Computed values

Q: What does PBEsol give for KBaSF (space group P4/nmm)?
A: The lowest optical phonon at the zone centre (negative if imaginary) is 44.99 cm⁻¹, the mean electronic relative permittivity is 3.742, the long-wavelength refractive index (mean over directions) is 1.934 and the birefringence (extraordinary less ordinary index) is -0.072.

Task: estimate the PET-OMat-S (machine-learned potential) result for HfAuCuZn (space group F$\bar{4}$3m).
Answer: lowest optical phonon at the zone centre (negative if imaginary) 102.0 cm⁻¹

Task: estimate the rVV10 result for In2BaCl2Br2 (space group C2/m).
Answer: lowest optical phonon at the zone centre (negative if imaginary) 24.02 cm⁻¹

Task: estimate the rVV10 result for 1T-SiTe2 (space group P-3m1).
Answer: lowest optical phonon at the zone centre (negative if imaginary) 76.91 cm⁻¹

Task: estimate the PET-OMat-S (machine-learned potential) result for RbKZn$_{2}$As$_{2}$ (space group P$\bar{3}$m1).
Answer: lowest optical phonon at the zone centre (negative if imaginary) 43.16 cm⁻¹, mean lattice thermal conductivity at 300 K 2.719 W/(m K), lattice thermal conductivity across the c axis at 300 K 3.580 W/(m K), lattice thermal conductivity along the c axis at 300 K 0.996 W/(m K) and mean lattice thermal conductivity at 300 K with a single isotope of each element 2.762 W/(m K)

Q: What does SevenNet-l3i5 (machine-learned potential) give for Ir$_{3}$Ga (space group P4/mmm)?
A: The lowest optical phonon at the zone centre (negative if imaginary) is 75.65 cm⁻¹.

Q: What does r2SCAN+rVV10 give for alpha-PbO?
A: The lowest optical phonon at the zone centre (negative if imaginary) is 86.02 cm⁻¹.

Task: estimate the r2SCAN result for Ga$_{2}$B$_{4}$As$_{3}$Sb$_{3}$ (space group P3m1).
Answer: lowest optical phonon at the zone centre (negative if imaginary) 50.58 cm⁻¹

Q: What does PBEsol give for LaSc$_{2}$LuO$_{6}$ (space group P3m1)?
A: The lowest optical phonon at the zone centre (negative if imaginary) is 68.85 cm⁻¹, the mean electronic relative permittivity is 5.031, the long-wavelength refractive index (mean over directions) is 2.243 and the birefringence (extraordinary less ordinary index) is -0.051.

Q: What does SevenNet-0 (machine-learned potential) give for ZnO (space group P3m1)?
A: The lowest optical phonon at the zone centre (negative if imaginary) is 55.52 cm⁻¹.

Q: What does r2SCAN give for MgS (space group P42/mnm)?
A: The lowest optical phonon at the zone centre (negative if imaginary) is 45.91 cm⁻¹, the mean lattice thermal conductivity at 300 K is 20.42 W/(m K), the lattice thermal conductivity across the c axis at 300 K is 18.09 W/(m K), the lattice thermal conductivity along the c axis at 300 K is 25.08 W/(m K) and the mean lattice thermal conductivity at 300 K with a single isotope of each element is 21.16 W/(m K).

Q: What does PET-OMAD-S (machine-learned potential) give for SrMg2H6 (space group P4/mmm)?
A: The lowest optical phonon at the zone centre (negative if imaginary) is 165.5 cm⁻¹.

Task: estimate the SevenNet-0 (machine-learned potential) result for BaAgSi$_{3}$ (space group I4mm).
Answer: lowest optical phonon at the zone centre (negative if imaginary) 57.62 cm⁻¹

Q: What does r2SCAN give for ZnReO$_{3}$ (space group R$\bar{3}$)?
A: The lowest optical phonon at the zone centre (negative if imaginary) is 161.3 cm⁻¹.

Task: estimate the HSE06 result for FePd$_{2}$Cu (space group P4/mmm) ([001] axis strained uniaxially by -0.75%) (remark: doubtful: the cells may be in different spin or electronic states, so their differences needn't come from the stated change).
Answer: lowest optical phonon at the zone centre (negative if imaginary) 88.59 cm⁻¹

Q: What does HSE06+D3(BJ) give for TiSn$_{2}$Te$_{6}$ (space group P$\bar{3}$1m)?
A: The lowest optical phonon at the zone centre (negative if imaginary) is 27.46 cm⁻¹.

Q: What does PBEsol give for HgZn$_{4}$SSe$_{4}$ (space group I$\bar{4}$m2)?
A: The lowest optical phonon at the zone centre (negative if imaginary) is 24.61 cm⁻¹.

Q: What does HISS give for Hf$_{2}$CuPd (space group Fm$\bar{3}$m)?
A: The lowest optical phonon at the zone centre (negative if imaginary) is 38.21 cm⁻¹.

Q: What does rVV10 give for Ca$_{3}$Sb$_{2}$S$_{4}$Te$_{2}$ (space group R$\bar{3}$m) (+1.5% biaxial strain in (0001), no Poisson relaxation)?
A: The lowest optical phonon at the zone centre (negative if imaginary) is 23.18 cm⁻¹.

Task: estimate the PBEsol result for GaAl3N3As (space group P3m1) (-1.6% biaxial strain in the (0001) plane).
Answer: lowest optical phonon at the zone centre (negative if imaginary) 54.36 cm⁻¹

Q: What does PBEsol give for epsilon-Ag3Sn (space group Pmmn) (-1.5% uniaxial strain along [010])?
A: The lowest optical phonon at the zone centre (negative if imaginary) is 63.92 cm⁻¹.

Q: What does PET-OMat-S (machine-learned potential) give for YLa (space group P-6m2)?
A: The lowest optical phonon at the zone centre (negative if imaginary) is 55.36 cm⁻¹.

Task: estimate the PET-OMat-S (machine-learned potential) result for Y$_{6}$In$_{2}$GaP$_{3}$ (space group C2/m) (+1% biaxial strain in (010), no Poisson relaxation).
Answer: lowest optical phonon at the zone centre (negative if imaginary) 46.03 cm⁻¹

Task: estimate the PBEsol result for Y$_{2}$AsN (space group P4/mmm).
Answer: lowest optical phonon at the zone centre (negative if imaginary) -177.8 cm⁻¹